Relaxed structures from a DFT study of the reaction SiH(NMe2)3 → SiH(NMe2)2* + NMe2* (dissociative adsorption) on bare α-quartz SiO2(0001), closed by siloxane bridges

They can include metastable forms, forms that only their symmetry keeps from distorting, and reference structures, such as a clean host or a free molecule. Many lattices were held, and may come from another functional. Learned potentials proposed many of the starting structures, and made any amorphous part.

A slab (6 C, 33 H, 3 N, 77 O and 36 Si atoms), relaxed in r2SCAN+rVV10 with the first 56 atoms held:
155
Lattice="12.8783 0 0 -6.4392 11.153 0 0 0 27.5" pbc="T T F"
O 4.898 0.035 6
H 0.004 0.703 6.009
O 0.299 1.628 6
H 8.283 2.296 6.009
O 8.578 3.222 6
H 3.683 3.89 6.009
O 3.978 4.815 6
H -0.916 5.483 6.009
O -0.621 6.408 6
H 7.363 7.076 6.009
O 7.658 8.001 6
H 2.764 8.669 6.009
O 3.058 9.595 6
H -1.836 10.263 6.009
H 6.634 0.006 6.192
H 2.035 1.599 6.192
H 10.314 3.192 6.192
H 5.714 4.786 6.192
H 1.115 6.379 6.192
H -3.484 7.972 6.192
H 4.794 9.565 6.192
O 7.541 0.274 6.441
O 2.942 1.867 6.441
O -1.658 3.46 6.441
O 6.621 5.054 6.441
O 2.022 6.647 6.441
O -2.578 8.24 6.441
O 5.701 9.833 6.441
Si 4.106 0.968 7.098
Si -0.493 2.562 7.098
Si 7.786 4.155 7.098
Si 3.186 5.748 7.098
Si -1.413 7.342 7.098
Si 6.866 8.935 7.098
Si 2.267 10.528 7.098
O 9.677 0.514 7.697
O 5.077 2.107 7.697
O 0.478 3.7 7.697
O 8.757 5.293 7.697
O 4.157 6.887 7.697
O -0.442 8.48 7.697
O -5.042 10.073 7.697
O -0.869 1.538 8.291
O 7.41 3.131 8.291
O 2.81 4.724 8.291
O -1.789 6.317 8.291
O 6.49 7.911 8.291
O 1.891 9.504 8.291
O -2.709 11.097 8.291
Si 10.744 0.739 8.89
Si 6.144 2.333 8.89
Si 1.545 3.926 8.89
Si -3.054 5.519 8.89
Si 5.224 7.113 8.89
Si 0.625 8.706 8.89
Si -3.974 10.299 8.89
O 5.619 5.656 9.449
O 6.548 0.882 9.462
O 1.944 2.473 9.458
O 10.225 4.066 9.458
O 1.026 7.253 9.457
O -3.563 8.847 9.452
O 4.695 10.434 9.452
O 10.16 1.573 10.139
O 5.538 3.163 10.129
O 0.959 4.761 10.138
O -3.641 6.356 10.136
O 4.639 7.945 10.14
O 0.039 9.541 10.137
O -4.567 11.132 10.135
Si 1.861 1.48 10.72
Si 10.145 3.075 10.721
Si 5.53 4.664 10.71
Si 0.945 6.263 10.721
Si -3.651 7.859 10.716
Si 4.62 9.449 10.719
Si 0.027 11.042 10.723
O 7.71 0.244 11.695
O 0.549 1.589 11.672
O 3.106 1.831 11.691
O 8.831 3.177 11.671
O -1.489 3.434 11.692
O 4.216 4.774 11.659
O 6.779 5.009 11.674
O -0.369 6.366 11.669
O 2.186 6.628 11.693
O 7.912 7.98 11.658
O -2.409 8.213 11.691
O 3.31 9.546 11.675
O 5.864 9.826 11.681
O -1.286 11.144 11.675
Si 7.834 0.322 13.312
Si 0.509 1.437 13.297
Si 3.234 1.912 13.306
Si 8.785 3.03 13.297
Si -1.366 3.508 13.307
Si 4.183 4.622 13.285
Si 6.908 5.097 13.288
Si -0.412 6.216 13.295
Si 2.311 6.695 13.309
Si 7.866 7.81 13.283
Si -2.29 8.287 13.308
Si 3.269 9.401 13.301
Si 5.992 9.886 13.297
Si -1.33 10.993 13.3
O 8.863 1.48 13.72
O 4.265 3.072 13.704
O -0.336 4.665 13.717
O 7.944 6.253 13.666
O 3.342 7.85 13.724
O -1.259 9.442 13.719
O -5.854 11.037 13.714
O 6.512 8.461 13.83
O 3.762 0.498 13.863
O 6.379 0.598 13.943
O -0.837 2.093 13.862
O 1.781 2.194 13.939
O 7.435 3.685 13.852
O 10.058 3.788 13.935
O 2.839 5.276 13.856
O 5.455 5.386 13.917
O -1.759 6.871 13.854
O 0.858 6.972 13.942
O -3.746 8.567 13.935
O 1.924 10.06 13.866
O 4.541 10.16 13.938
H 9.403 5.996 15.875
H 5.565 7.595 15.974
H 7.172 9.424 16.278
H 9.227 3.714 16.387
H 5.911 6.011 16.683
H -1.425 6.659 16.724
C 5.995 7.086 16.846
H 7.724 2.908 16.877
N 7.383 7.464 17.043
Si 8.688 6.348 17.124
C 8.528 3.579 17.215
C 7.549 8.899 17.167
H -4.275 9.151 17.287
N 7.996 4.859 17.634
C -1.56 7.024 17.745
H 5.38 7.352 17.72
H -1.084 8.013 17.816
H 9.064 3.069 18.031
H 6.997 9.291 18.036
N -2.969 7.106 18.065
H -1.016 6.349 18.424
H 6.235 4.137 18.549
C 7.117 4.752 18.779
H 6.765 5.739 19.086
C -3.224 7.617 19.394
H -2.811 8.629 19.519
H 7.624 4.289 19.641
H -4.3 7.672 19.58
H -2.776 6.98 20.173

A slab (6 C, 33 H, 3 N, 77 O and 36 Si atoms), relaxed in r2SCAN+rVV10 with the first 56 atoms held:
155
Lattice="12.8783 0 0 -6.4392 11.153 0 0 0 27.5" pbc="T T F"
O 4.898 0.035 6
H 0.004 0.703 6.009
O 0.299 1.628 6
H 8.283 2.296 6.009
O 8.578 3.222 6
H 3.683 3.89 6.009
O 3.978 4.815 6
H -0.916 5.483 6.009
O -0.621 6.408 6
H 7.363 7.076 6.009
O 7.658 8.001 6
H 2.764 8.669 6.009
O 3.058 9.595 6
H -1.836 10.263 6.009
H 6.634 0.006 6.192
H 2.035 1.599 6.192
H 10.314 3.192 6.192
H 5.714 4.786 6.192
H 1.115 6.379 6.192
H -3.484 7.972 6.192
H 4.794 9.565 6.192
O 7.541 0.274 6.441
O 2.942 1.867 6.441
O -1.658 3.46 6.441
O 6.621 5.054 6.441
O 2.022 6.647 6.441
O -2.578 8.24 6.441
O 5.701 9.833 6.441
Si 4.106 0.968 7.098
Si -0.493 2.562 7.098
Si 7.786 4.155 7.098
Si 3.186 5.748 7.098
Si -1.413 7.342 7.098
Si 6.866 8.935 7.098
Si 2.267 10.528 7.098
O 9.677 0.514 7.697
O 5.077 2.107 7.697
O 0.478 3.7 7.697
O 8.757 5.293 7.697
O 4.157 6.887 7.697
O -0.442 8.48 7.697
O -5.042 10.073 7.697
O -0.869 1.538 8.291
O 7.41 3.131 8.291
O 2.81 4.724 8.291
O -1.789 6.317 8.291
O 6.49 7.911 8.291
O 1.891 9.504 8.291
O -2.709 11.097 8.291
Si 10.744 0.739 8.89
Si 6.144 2.333 8.89
Si 1.545 3.926 8.89
Si -3.054 5.519 8.89
Si 5.224 7.113 8.89
Si 0.625 8.706 8.89
Si -3.974 10.299 8.89
O 10.381 4.065 9.298
O 6.575 0.887 9.423
O 1.944 2.464 9.404
O 1 7.22 9.363
O 4.763 10.47 9.463
O -3.799 8.819 9.572
O 5.745 5.749 9.677
O 5.342 3.193 9.976
O 10.153 1.607 10.126
O 4.535 7.985 10.068
O -4.564 11.151 10.119
O 1.03 4.778 10.174
O -3.598 6.32 10.172
O 0.098 9.552 10.165
Si 10.27 3.145 10.599
Si 1.866 1.495 10.672
Si 0.92 6.311 10.68
Si 4.645 9.454 10.699
Si 0.068 11.075 10.701
Si 5.387 4.581 10.784
Si -3.678 7.795 10.836
O 8.962 3.575 11.448
O 3.961 5.014 11.468
O 5.187 0.092 11.627
O 7.747 0.377 11.635
O 0.554 1.612 11.614
O 3.11 1.868 11.627
O -1.338 3.441 11.557
O -0.443 6.419 11.565
O -2.381 8.389 11.615
O 5.954 9.663 11.636
O 2.067 6.921 11.656
O 3.363 9.715 11.662
O 8.103 7.516 12.047
O 6.258 4.142 12.103
Si 8.902 3.596 13.064
Si 3.94 4.936 13.094
Si 7.866 0.71 13.214
Si 0.536 1.455 13.234
Si 3.22 2.056 13.226
Si -1.193 3.59 13.165
Si -0.5 6.339 13.197
Si -2.246 8.502 13.229
Si 6.089 9.881 13.238
Si 5.165 0.007 13.255
Si 2.141 7.019 13.272
Si 3.301 9.691 13.291
O 8.65 2.061 13.506
O 4.056 3.378 13.517
O -0.21 4.795 13.584
O -5.763 11.059 13.603
O 7.963 4.71 13.689
O -1.863 7.002 13.739
Si 8.02 7.872 13.66
O -1.156 9.603 13.66
O 3.857 0.718 13.849
O -0.787 2.163 13.793
O 10.279 4.012 13.771
Si 6.379 4.49 13.776
O 2.643 5.572 13.771
O 5.231 5.654 13.788
O 3.14 8.162 13.77
O -3.657 8.962 13.844
O 6.401 0.831 13.866
O 1.77 2.252 13.888
O 0.666 7.245 13.86
O 6.576 8.527 13.918
O 4.67 10.287 13.876
O 2.127 10.587 13.897
O 8.203 6.849 14.882
N 6.216 3.683 15.272
H 8.277 3.27 15.577
H 4.222 4.249 15.757
H -2.843 5.302 15.807
H 4.565 2.514 15.946
C 7.307 3.052 16.008
C 4.984 3.525 16.038
H 7.177 1.964 16.064
H 4.829 7.171 16.186
Si 8.178 7.259 16.498
H 5.617 9.508 16.46
H -3.795 8.425 16.653
H 5.835 5.863 16.83
C -2.983 5.179 16.881
H 7.32 3.454 17.028
C 5.509 6.891 17.005
H 5.212 3.689 17.097
H 9.842 4.104 17.095
N 6.661 7.769 17.061
C 6.312 9.164 17.24
H 7.206 9.791 17.199
N 8.678 5.846 17.315
H -2.094 5.572 17.401
H 4.943 6.921 17.947
H 5.827 9.324 18.212
C 8.434 5.685 18.736
H 8.312 4.621 18.982
H 7.524 6.213 19.028
H 9.267 6.068 19.349

A slab (6 C, 33 H, 3 N, 77 O and 36 Si atoms), relaxed in r2SCAN+rVV10 with the first 56 atoms held:
155
Lattice="12.8783 0 0 -6.4392 11.153 0 0 0 27.5" pbc="T T F"
O 4.898 0.035 6
H 0.004 0.703 6.009
O 0.299 1.628 6
H 8.283 2.296 6.009
O 8.578 3.221 6
H 3.683 3.89 6.009
O 3.978 4.815 6
H -0.916 5.483 6.009
O -0.621 6.408 6
H 7.363 7.076 6.009
O 7.658 8.001 6
H 2.764 8.669 6.009
O 3.058 9.595 6
H -1.836 10.263 6.009
H 6.634 0.006 6.192
H 2.035 1.599 6.192
H 10.314 3.192 6.192
H 5.714 4.786 6.192
H 1.115 6.379 6.192
H -3.484 7.972 6.192
H 4.794 9.565 6.192
O 7.541 0.274 6.441
O 2.942 1.867 6.441
O -1.658 3.46 6.441
O 6.621 5.053 6.441
O 2.022 6.647 6.441
O -2.578 8.24 6.441
O 5.701 9.833 6.441
Si 4.106 0.968 7.098
Si -0.493 2.562 7.098
Si 7.786 4.155 7.098
Si 3.187 5.748 7.098
Si -1.413 7.341 7.098
Si 6.866 8.935 7.098
Si 2.267 10.528 7.098
O 9.677 0.513 7.697
O 5.077 2.107 7.697
O 0.478 3.7 7.697
O 8.757 5.293 7.697
O 4.157 6.887 7.697
O -0.442 8.48 7.697
O -5.042 10.073 7.697
O -0.869 1.538 8.291
O 7.41 3.131 8.291
O 2.81 4.724 8.291
O -1.789 6.317 8.291
O 6.49 7.911 8.291
O 1.891 9.504 8.291
O -2.709 11.097 8.291
Si 10.744 0.739 8.89
Si 6.144 2.333 8.89
Si 1.545 3.926 8.89
Si -3.054 5.519 8.89
Si 5.225 7.113 8.89
Si 0.625 8.706 8.89
Si -3.974 10.299 8.89
O 6.545 0.879 9.456
O 1.94 2.47 9.453
O 10.228 4.067 9.455
O 5.628 5.659 9.45
O 1.022 7.251 9.455
O -3.566 8.847 9.451
O 4.701 10.437 9.453
O 10.158 1.574 10.135
O 5.551 3.168 10.132
O 0.957 4.761 10.136
O -3.645 6.355 10.134
O 4.636 7.946 10.136
O 0.036 9.541 10.135
O -4.573 11.13 10.131
Si 1.855 1.478 10.714
Si 10.147 3.075 10.718
Si 5.54 4.67 10.715
Si 0.941 6.262 10.72
Si -3.655 7.857 10.714
Si 4.621 9.448 10.718
Si 0.024 11.041 10.719
O 7.708 0.246 11.689
O 0.545 1.585 11.668
O 3.104 1.826 11.68
O 8.833 3.178 11.665
O -1.487 3.432 11.689
O 4.223 4.787 11.658
O 6.782 5.023 11.688
O -0.373 6.364 11.669
O 2.183 6.625 11.691
O 7.906 7.971 11.656
O -2.413 8.21 11.689
O 3.309 9.551 11.67
O 5.864 9.814 11.687
O -1.29 11.144 11.668
Si 7.834 0.321 13.305
Si 0.508 1.435 13.294
Si 3.233 1.912 13.293
Si 8.79 3.027 13.29
Si -1.365 3.507 13.305
Si 4.185 4.627 13.284
Si 6.909 5.098 13.306
Si -0.415 6.215 13.295
Si 2.309 6.695 13.307
Si 7.863 7.81 13.28
Si -2.291 8.286 13.305
Si 3.266 9.401 13.296
Si 5.99 9.883 13.303
Si -1.332 10.994 13.294
O 8.868 1.476 13.709
O 4.264 3.072 13.679
O -0.335 4.664 13.713
O 7.946 6.258 13.689
O 3.343 7.85 13.714
O -1.26 9.443 13.712
O -5.854 11.036 13.711
O 7.442 3.681 13.842
O 6.514 8.461 13.845
O 3.762 0.5 13.857
O 6.379 0.599 13.934
O -0.837 2.091 13.858
O 1.781 2.195 13.93
O 10.059 3.788 13.933
O 2.836 5.276 13.853
O 5.453 5.385 13.93
O -1.763 6.869 13.857
O 0.855 6.976 13.937
O -3.747 8.568 13.93
O 1.919 10.056 13.857
O 4.537 10.162 13.936
H 5.803 2.876 15.826
H 8.914 5.564 15.994
H 6.873 6.91 16.123
H 3.56 2.939 16.394
H 6.648 0.838 16.577
H 8.978 4.01 16.844
C 8.582 5.026 16.891
N 7.133 5 16.987
H 5.467 6.273 16.988
C 6.556 6.329 16.999
Si 6.21 3.552 17.078
H 2.726 4.31 17.146
C 3.434 3.487 17.331
H 8.21 0.587 17.378
C 7.196 0.993 17.509
N 7.242 2.403 17.835
N 4.71 3.985 17.795
H 9.031 5.53 17.761
H 6.868 6.895 17.892
H 2.967 2.807 18.06
H 6.705 0.399 18.296
H 8.987 2.329 19.016
H 3.966 5.557 18.996
C 7.944 2.675 19.07
C 4.626 4.679 19.062
H 7.958 3.748 19.273
H 5.614 5.028 19.372
H 7.476 2.171 19.931
H 4.23 4.028 19.857

A slab (6 C, 33 H, 3 N, 77 O and 36 Si atoms), relaxed in r2SCAN+rVV10 with the first 56 atoms held:
155
Lattice="12.8783 0 0 -6.4392 11.153 0 0 0 27.5" pbc="T T F"
O 4.898 0.035 6
H 0.004 0.703 6.009
O 0.299 1.628 6
H 8.283 2.296 6.009
O 8.578 3.221 6
H 3.683 3.89 6.009
O 3.978 4.815 6
H -0.916 5.483 6.009
O -0.621 6.408 6
H 7.363 7.076 6.009
O 7.658 8.001 6
H 2.764 8.669 6.009
O 3.058 9.595 6
H -1.836 10.263 6.009
H 6.634 0.006 6.192
H 2.035 1.599 6.192
H 10.314 3.192 6.192
H 5.714 4.786 6.192
H 1.115 6.379 6.192
H -3.484 7.972 6.192
H 4.794 9.565 6.192
O 7.541 0.274 6.441
O 2.942 1.867 6.441
O -1.658 3.46 6.441
O 6.621 5.053 6.441
O 2.022 6.647 6.441
O -2.578 8.24 6.441
O 5.701 9.833 6.441
Si 4.106 0.968 7.098
Si -0.493 2.562 7.098
Si 7.786 4.155 7.098
Si 3.187 5.748 7.098
Si -1.413 7.341 7.098
Si 6.866 8.935 7.098
Si 2.267 10.528 7.098
O 9.677 0.513 7.697
O 5.077 2.107 7.697
O 0.478 3.7 7.697
O 8.757 5.293 7.697
O 4.157 6.887 7.697
O -0.442 8.48 7.697
O -5.042 10.073 7.697
O -0.869 1.538 8.291
O 7.41 3.131 8.291
O 2.81 4.724 8.291
O -1.789 6.317 8.291
O 6.49 7.911 8.291
O 1.891 9.504 8.291
O -2.709 11.097 8.291
Si 10.744 0.739 8.89
Si 6.144 2.333 8.89
Si 1.545 3.926 8.89
Si -3.054 5.519 8.89
Si 5.225 7.113 8.89
Si 0.625 8.706 8.89
Si -3.974 10.299 8.89
O 5.619 5.655 9.448
O 6.543 0.879 9.455
O 1.943 2.472 9.456
O 10.228 4.066 9.452
O 1.023 7.252 9.456
O -3.57 8.846 9.452
O 4.7 10.436 9.451
O 10.157 1.572 10.136
O 5.553 3.166 10.134
O 0.955 4.76 10.135
O -3.644 6.354 10.135
O 4.639 7.946 10.138
O 0.034 9.54 10.134
O -4.566 11.132 10.135
Si 1.861 1.481 10.719
Si 10.146 3.075 10.716
Si 5.538 4.669 10.715
Si 0.94 6.261 10.72
Si -3.656 7.856 10.716
Si 4.622 9.449 10.717
Si 0.022 11.041 10.718
O 7.705 0.245 11.688
O 0.549 1.585 11.671
O 3.106 1.836 11.687
O 8.829 3.178 11.658
O -1.488 3.431 11.687
O 4.224 4.774 11.664
O 6.78 5.036 11.681
O -0.374 6.365 11.669
O 2.184 6.62 11.69
O 7.906 7.969 11.659
O -2.414 8.212 11.689
O 3.309 9.55 11.668
O 5.864 9.82 11.685
O -1.292 11.144 11.668
Si 7.831 0.32 13.303
Si 0.507 1.436 13.297
Si 3.232 1.914 13.303
Si 8.783 3.028 13.284
Si -1.37 3.506 13.304
Si 4.185 4.625 13.29
Si 6.909 5.1 13.298
Si -0.417 6.214 13.296
Si 2.308 6.694 13.306
Si 7.862 7.808 13.284
Si -2.293 8.286 13.306
Si 3.266 9.4 13.294
Si 5.989 9.885 13.301
Si -1.334 10.992 13.294
O 8.862 1.477 13.708
O 4.263 3.073 13.704
O -0.34 4.663 13.713
O 7.944 6.256 13.694
O 3.341 7.849 13.713
O -1.261 9.442 13.713
O -5.856 11.037 13.714
O 7.423 3.671 13.823
O 6.511 8.461 13.839
O 3.761 0.5 13.858
O 6.377 0.597 13.934
O -0.841 2.091 13.858
O 1.779 2.195 13.936
O 10.052 3.787 13.925
O 2.838 5.277 13.856
O 5.456 5.386 13.93
O -1.765 6.869 13.857
O 0.854 6.975 13.935
O -3.749 8.57 13.93
O 1.918 10.055 13.855
O 4.536 10.16 13.936
H 5.751 2.562 15.787
H 8.681 4.813 16.138
H 6.368 6.81 16.145
H 7.404 2.378 16.387
H 7.559 8.083 16.492
C 6.391 2.681 16.669
H 4.401 4.567 16.654
C 6.856 7.367 16.95
N 6.388 4.048 17.151
H 6.038 1.981 17.443
Si 7.879 4.853 17.392
H -2.254 4.379 17.462
C 5.076 4.52 17.524
H 6.079 7.954 17.46
N 7.525 6.466 17.866
H 5.141 5.516 17.964
H 4.605 3.852 18.262
C 10.301 3.997 18.434
H 10.682 2.97 18.538
N 8.858 4.025 18.525
H -3.925 7.875 18.557
C 8.214 7.151 18.937
H -2.097 4.608 19.215
H 8.739 6.432 19.57
H 7.506 7.707 19.569
H 7.239 3.5 19.736
C 8.332 3.49 19.76
H 8.659 2.451 19.909
H 8.659 4.067 20.64

A slab (6 C, 33 H, 3 N, 77 O and 36 Si atoms), relaxed in r2SCAN+rVV10 with the first 56 atoms held:
155
Lattice="12.8783 0 0 -6.4392 11.153 0 0 0 27.5" pbc="T T F"
O 4.898 0.035 6
H 0.004 0.703 6.009
O 0.299 1.628 6
H 8.283 2.296 6.009
O 8.578 3.221 6
H 3.683 3.89 6.009
O 3.978 4.815 6
H -0.916 5.483 6.009
O -0.621 6.408 6
H 7.363 7.076 6.009
O 7.658 8.001 6
H 2.764 8.669 6.009
O 3.058 9.595 6
H -1.836 10.263 6.009
H 6.634 0.006 6.192
H 2.035 1.599 6.192
H 10.314 3.192 6.192
H 5.714 4.786 6.192
H 1.115 6.379 6.192
H -3.484 7.972 6.192
H 4.794 9.565 6.192
O 7.541 0.274 6.441
O 2.942 1.867 6.441
O -1.658 3.46 6.441
O 6.621 5.053 6.441
O 2.022 6.647 6.441
O -2.578 8.24 6.441
O 5.701 9.833 6.441
Si 4.106 0.968 7.098
Si -0.493 2.562 7.098
Si 7.786 4.155 7.098
Si 3.187 5.748 7.098
Si -1.413 7.341 7.098
Si 6.866 8.935 7.098
Si 2.267 10.528 7.098
O 9.677 0.513 7.697
O 5.077 2.107 7.697
O 0.478 3.7 7.697
O 8.757 5.293 7.697
O 4.157 6.887 7.697
O -0.442 8.48 7.697
O -5.042 10.073 7.697
O -0.869 1.538 8.291
O 7.41 3.131 8.291
O 2.81 4.724 8.291
O -1.789 6.317 8.291
O 6.49 7.911 8.291
O 1.891 9.504 8.291
O -2.709 11.097 8.291
Si 10.744 0.739 8.89
Si 6.144 2.333 8.89
Si 1.545 3.926 8.89
Si -3.054 5.519 8.89
Si 5.225 7.113 8.89
Si 0.625 8.706 8.89
Si -3.974 10.299 8.89
O 5.624 5.657 9.448
O 6.54 0.876 9.451
O 1.941 2.472 9.457
O 10.23 4.067 9.455
O 1.023 7.251 9.455
O -3.573 8.846 9.458
O 4.706 10.438 9.453
O 10.157 1.574 10.137
O 5.557 3.166 10.137
O 0.956 4.76 10.136
O -3.646 6.353 10.135
O 4.64 7.946 10.138
O 0.034 9.538 10.135
O -4.57 11.132 10.133
Si 1.857 1.479 10.718
Si 10.146 3.076 10.718
Si 5.542 4.67 10.714
Si 0.94 6.262 10.719
Si -3.658 7.854 10.72
Si 4.626 9.449 10.718
Si 0.019 11.04 10.715
O 7.705 0.248 11.679
O 0.546 1.582 11.671
O 3.103 1.832 11.687
O 8.831 3.185 11.663
O -1.49 3.431 11.692
O 4.227 4.78 11.659
O 6.785 5.036 11.682
O -0.373 6.365 11.67
O 2.183 6.625 11.689
O 7.906 7.962 11.669
O -2.414 8.208 11.691
O 3.309 9.552 11.663
O 5.865 9.812 11.691
O -1.296 11.14 11.663
Si 7.828 0.323 13.296
Si 0.507 1.435 13.297
Si 3.231 1.91 13.302
Si 8.786 3.029 13.288
Si -1.368 3.506 13.308
Si 4.184 4.623 13.285
Si 6.911 5.103 13.298
Si -0.415 6.215 13.295
Si 2.309 6.695 13.305
Si 7.863 7.81 13.295
Si -2.29 8.285 13.307
Si 3.264 9.401 13.287
Si 5.988 9.882 13.308
Si -1.335 10.991 13.29
O 8.864 1.476 13.698
O 4.261 3.071 13.693
O -0.337 4.664 13.714
O 7.94 6.258 13.712
O 3.341 7.851 13.711
O -1.257 9.441 13.712
O -5.859 11.037 13.719
O 7.438 3.684 13.839
O 1.913 10.055 13.841
O 3.758 0.494 13.855
O 6.374 0.6 13.921
O -0.839 2.091 13.861
O 1.779 2.193 13.937
O 10.056 3.785 13.937
O 2.837 5.276 13.851
O 5.455 5.381 13.929
O -1.761 6.869 13.86
O 0.856 6.975 13.937
O 6.515 8.464 13.857
O -3.744 8.569 13.936
O 4.532 10.161 13.935
H 5.922 2.645 15.806
H 9.128 0.091 16.168
H 0.628 9.968 16.178
H 6.665 4.768 16.343
H 3.736 2.743 16.513
H 8.318 5.095 16.904
C 8.789 0.655 17.048
H 9.187 1.668 16.972
N 7.342 0.682 17.135
Si 6.39 2.112 17.105
C 0.322 10.506 17.086
H -0.767 10.566 17.095
C 7.329 4.719 17.209
H 2.93 1.362 17.282
C 3.631 2.194 17.453
N 7.41 3.361 17.701
H 9.236 0.171 17.93
N 4.92 1.715 17.901
H 0.64 9.899 17.948
H 6.934 5.408 17.971
H 3.166 2.869 18.188
H 9.22 3.57 18.771
C 8.178 3.249 18.923
H 4.207 0.154 19.133
C 4.866 1.035 19.176
H 8.195 2.213 19.27
H 5.862 0.693 19.467
H 7.758 3.871 19.728
H 4.483 1.691 19.973

A slab (6 C, 33 H, 3 N, 77 O and 36 Si atoms), relaxed in r2SCAN+rVV10 with the first 56 atoms held:
155
Lattice="12.8783 0 0 -6.4392 11.153 0 0 0 27.5" pbc="T T F"
O 4.898 0.035 6
H 0.004 0.703 6.009
O 0.299 1.628 6
H 8.283 2.296 6.009
O 8.578 3.222 6
H 3.683 3.89 6.009
O 3.978 4.815 6
H -0.916 5.483 6.009
O -0.621 6.408 6
H 7.363 7.076 6.009
O 7.658 8.001 6
H 2.764 8.669 6.009
O 3.058 9.595 6
H -1.836 10.263 6.009
H 6.634 0.006 6.192
H 2.035 1.599 6.192
H 10.314 3.192 6.192
H 5.714 4.786 6.192
H 1.115 6.379 6.192
H -3.484 7.972 6.192
H 4.794 9.565 6.192
O 7.541 0.274 6.441
O 2.942 1.867 6.441
O -1.658 3.46 6.441
O 6.621 5.054 6.441
O 2.022 6.647 6.441
O -2.578 8.24 6.441
O 5.701 9.833 6.441
Si 4.106 0.968 7.098
Si -0.493 2.562 7.098
Si 7.786 4.155 7.098
Si 3.186 5.748 7.098
Si -1.413 7.342 7.098
Si 6.866 8.935 7.098
Si 2.267 10.528 7.098
O 9.677 0.514 7.697
O 5.077 2.107 7.697
O 0.478 3.7 7.697
O 8.757 5.293 7.697
O 4.157 6.887 7.697
O -0.442 8.48 7.697
O -5.042 10.073 7.697
O -0.869 1.538 8.291
O 7.41 3.131 8.291
O 2.81 4.724 8.291
O -1.789 6.317 8.291
O 6.49 7.911 8.291
O 1.891 9.504 8.291
O -2.709 11.097 8.291
Si 10.744 0.739 8.89
Si 6.144 2.333 8.89
Si 1.545 3.926 8.89
Si -3.054 5.519 8.89
Si 5.224 7.113 8.89
Si 0.625 8.706 8.89
Si -3.974 10.299 8.89
O 6.548 0.881 9.458
O 1.943 2.472 9.457
O 10.226 4.067 9.46
O 5.623 5.657 9.45
O 1.021 7.252 9.457
O -3.561 8.848 9.45
O 4.707 10.438 9.453
O 10.158 1.573 10.137
O 5.542 3.164 10.13
O 0.952 4.759 10.134
O -3.645 6.357 10.133
O 4.637 7.947 10.137
O 0.037 9.542 10.136
O -4.568 11.131 10.134
Si 1.86 1.479 10.719
Si 10.146 3.074 10.722
Si 5.535 4.665 10.712
Si 0.939 6.26 10.72
Si -3.651 7.859 10.714
Si 4.625 9.45 10.718
Si 0.026 11.043 10.721
O 7.708 0.247 11.693
O 0.55 1.582 11.672
O 3.107 1.831 11.687
O 8.834 3.176 11.673
O -1.488 3.43 11.693
O 4.222 4.778 11.66
O 6.784 5.008 11.677
O -0.371 6.363 11.673
O 2.184 6.616 11.688
O 7.91 7.985 11.655
O -2.408 8.207 11.69
O 3.311 9.56 11.666
O 5.866 9.811 11.691
O -1.287 11.146 11.672
Si 7.835 0.319 13.308
Si 0.511 1.43 13.298
Si 3.236 1.913 13.301
Si 8.79 3.027 13.298
Si -1.364 3.504 13.31
Si 4.192 4.625 13.287
Si 6.918 5.098 13.293
Si -0.41 6.212 13.299
Si 2.314 6.69 13.304
Si 7.871 7.807 13.279
Si -2.286 8.283 13.307
Si 3.27 9.401 13.291
Si 5.995 9.875 13.306
Si -1.329 10.992 13.297
O 8.865 1.475 13.716
O 4.269 3.071 13.694
O -0.332 4.66 13.716
O 7.972 6.248 13.651
O 3.348 7.848 13.697
O -1.255 9.441 13.713
O -5.851 11.031 13.716
O 6.521 8.453 13.848
O 3.766 0.5 13.861
O 6.381 0.598 13.94
O -0.835 2.087 13.86
O 1.783 2.192 13.935
O 7.44 3.682 13.852
O 10.061 3.784 13.941
O 2.845 5.275 13.857
O 5.464 5.387 13.92
O -1.756 6.869 13.862
O 0.862 6.971 13.939
O -3.742 8.566 13.933
O 1.924 10.054 13.857
O 4.542 10.153 13.94
H 5.98 2.548 15.828
H 4.877 7.476 16.046
H 6.973 6.456 16.085
H 8.319 2.742 16.434
H 3.308 6.762 16.453
H 4.787 3.627 16.576
C 5.702 3.062 16.758
C 4.274 7.086 16.869
N 6.762 3.946 17.204
Si 6.621 5.654 17.283
H -4.479 7.818 17.304
C 8.021 3.248 17.365
H 5.487 2.289 17.513
N 4.951 5.98 17.509
H 8.812 3.946 17.643
H 4.066 7.911 17.57
H 7.952 2.474 18.144
H 3.226 4.981 18.2
C 8.503 7.418 18.315
N 7.785 6.167 18.438
H -3.303 7.274 18.513
C 4.181 5.379 18.576
H 4.733 4.549 19.026
H 8.138 8.18 19.021
H 3.945 6.102 19.372
H 7.344 4.634 19.795
C 7.901 5.573 19.752
H 8.951 5.351 19.997
H 7.515 6.237 20.541
